First-principles data

crystal	space group	theory	bulk modulus B [GPa]
orthorhombic FeCoNi6 intermetallic	Pmm2, #25	MEAM (force field)	185
rhombohedral KZnN3O6	R3, #146	SevenNet-l3i5 (machine-learned potential)	25